DFT results

crystal & space group & theory & minimum pair distance r_min around Cu sites [Å] \\
\hline
TaCu5 & C2/m & r2SCAN & 2.474 \\